DFT results

Q: What does r2SCAN meta-GGA give for MoAl<sub>2</sub>As<sub>2</sub>S<sub>2</sub> (space group R3m)?
A: The volume is 20.8 Å³ per atom.

Q: What does a learned potential, quasi-harmonic to first order, on a structure that the potential relaxed and DFT didn't give for YAlTeO<sub>6</sub> (space group P312)?
A: The mean linear thermal expansion at 300 K by a learned potential is 4.3 10⁻⁶/K, the mean linear thermal expansion from 300 to 1000 K by a learned potential is 5.7 10⁻⁶/K, the mean Grüneisen parameter at 300 K by a learned potential is 0.87, the thermal pressure coefficient at 300 K by a learned potential is 2.12 MPa/K, the thermal expansion along a at 300 K by a learned potential is 4.3 10⁻⁶/K and the thermal expansion along b at 300 K by a learned potential is 4.3 10⁻⁶/K.

Task: estimate the r2SCAN meta-GGA result for CaSnTe<sub>2</sub> (space group R-3m).
Answer: density 5.22 g/cm³, energy above competing phases 50 meV/atom and cohesive energy 3.52 eV/atom

Task: estimate the r2SCAN meta-GGA result for CaZn<sub>2</sub>N<sub>2</sub> (space group P-3m1).
Answer: volume 12.2 Å³ per atom

Task: estimate the full matrix elements in PBEsol, on HSE06's bands result for SiP (space group P6<sub>3</sub>/mmc) (carriers: holes).
Answer: hole mobility from full matrix elements 98 cm²/(V s)

Task: estimate the r2SCAN+rVV10 result for ordered Hg<sub>0.5</sub>Zn<sub>0.5</sub>As<sub>2</sub> (space group P4<sub>1</sub>).
Answer: net magnetic moment 0.00 μB per atom

Task: estimate the r2SCAN meta-GGA result for Rb<sub>3</sub>Au<sub>7</sub> (space group Cmmm).
Answer: shear modulus 17 GPa and Young's modulus 47 GPa

Q: What does r2SCAN meta-GGA give for Co2AlB2 (space group Cmmm)?
A: The formation energy is -0.26 eV per atom.